DFT results

Zn6Hg2S6TeSe (space group Imm2), +0.8% biaxial strain in the (001) plane
functional: DFT-HSE06
calculated smallest direct gap: 1.644 eV
hole mass (harmonic mean over directions): 0.332 m_e
energy relative to the unstrained cell: 0.607 meV/atom
mean in-plane stress, positive in tension: 0.594 GPa